LDA run on rhombohedral Ni3PdSe6 [R3, rhombohedral], neutral interstitial Pd, 30-atom supercell finished: DOS within ~0.4 eV of EF = 0.600 states/eV per atom
r2SCAN run on MgRh2, (10-10) film, about 13 Å thick finished: electron work function = 4.05 eV
MACE-MPA-0+D3(BJ) (machine-learned potential) run on trigonal Br6Li2Pt [P-31m, trigonal] finished: lowest zone-centre optic mode frequency (negative when imaginary) = 57.40 1/cm
N12-SX run on monoclinic magnesium sesquicarbide [C2/m, monoclinic] finished: calculated electronic band gap = 2.29 eV
HSE06 run on GaAl4B3N8 [Cm] finished: calculated widest band gap in the vicinity of the Fermi level = 5.532 eV, calculated ε(lowest unoccupied) − ε(highest occupied) = 5.532 eV
HSE06 run on Sc3BiTe2 [I4/mmm], (100) surface, 8.3 Å film (remark: doubtful: it includes the strain energy of another functional's geometry) finished: surface energy = 0.75 J/m²
HISS run on tetragonal Co3Ni2Pd [P4/mmm, tetragonal], (1 1 0) face, 7.1 Å thin film (remark: doubtful: the cells may be in different spin or electronic states, so their differences needn't come from the stated change) finished: DOS within ~0.2 eV of EF = 0.165 states/eV per atom, largest local spin magnetic moment μ_spin = 2.480 Bohr magnetons
HSE06 run on orthorhombic NiPt3 [Pmmm, orthorhombic], (1 1 0) face, 4.4 Å thin film (remark: doubtful) finished: electron spin polarization in an energy window around EF = -19.47 %
PBEsol run on monoclinic AsBi2In2Sr2 [C2/m, monoclinic], neutral vacancy on the In sublattice, 28-atom supercell finished: DOS within ~0.4 eV of EF = 0.346 states/eV per atom
HSE06 run on rhombohedral Ag2Al7Mg3 [R-3m, rhombohedral], Si-on-Al substitution (7-fold site), substitution level 1/28 finished: substitutional energy = 0.36 eV
r2SCAN run on YLuS2Te [C2] finished: Hill-averaged shear modulus GH = 25.48 GPa, Hill-averaged Young's modulus = 65.63 GPa, formation energy referenced to the Immm phases of Lu2S2Te and Y2S2Te = 2.209 meV atom⁻¹, VRH Poisson's ratio = 0.288, speed of sound (longitudinal, polycrystalline) = 4.068 km/s, shear sound speed (polycrystalline) = 2.220 km/s
HSE06 run on monoclinic Pb7Se6Te [C2/m, monoclinic] finished: minimum distance between any two atoms = 3.050 Å
PBEsol run on triclinic Al4In2PSb5 [P1, triclinic] finished: a = 4.367 Å, lattice parameter b = 7.559 Å, cell length c = 11.51 Å
PET-OMAD-S (machine-learned potential) run on hexagonal Au4BaMg6 [P-6m2, hexagonal] finished: B0 = 60 GPa
HSE06 run on Cr2AgS4 [C2/m], (001) surface, 15.8 Å film (remark: doubtful: it includes the strain energy of another functional's geometry) finished: surface energy = 1.04 J/m²
r2SCAN run on orthorhombic AlIn3La2 [Fmmm, orthorhombic] finished: DOS within ~0.4 eV of EF = 0.548 states/eV per atom
optB86b-vdW run on rhombohedral AuH2Li [R-3m, rhombohedral], (11-20) face, 14.1 Å thin film (remark: doubtful: the k-points may have missed a band edge, or a crossing of bands) finished: electron affinity χ = 4.07 eV
r2SCAN run on CsRbMgMnF6 [Pmmm] (remark: doubtful) finished: directional harmonic mean hole mass ⟨1/mh*⟩⁻¹ = 2.062 m₀
HSE06 run on tetragonal AlCaPt2Si [P4/nmm, tetragonal], neutral vacancy on the Pt sublattice (4-fold site), 30-atom supercell finished: DOS within ~0.4 eV of EF = 0.412 states/eV per atom
LDA run on rhombohedral calcium iodide [R-3m, rhombohedral] finished: calculated widest band gap in the vicinity of the Fermi level = 3.348 eV, calculated ε(lowest unoccupied) − ε(highest occupied) = 3.348 eV [lab value: CaI2 (P-3m1): band gap = 6.0 eV]
r2SCAN run on orthorhombic AlCoTi [Cmcm, orthorhombic], (0 0 1) face, 10.0 Å thin film finished: electron work function = 4.13 eV
PBEsol run on monoclinic Co2Ge3La2PbSi2 [C2, monoclinic] finished: B0 = 102 GPa
r2SCAN run on triclinic CaO5Si2 [P-1, triclinic] finished: calculated widest band gap in the vicinity of the Fermi level = 5.858 eV, calculated ε(lowest unoccupied) − ε(highest occupied) = 5.858 eV
MACE-MPA-0 (machine-learned potential) run on L12 MnPd3 [Pm-3m, cubic], (1 1 1) face, 6.7 Å thin film finished: surface energy = 1.38 J/m²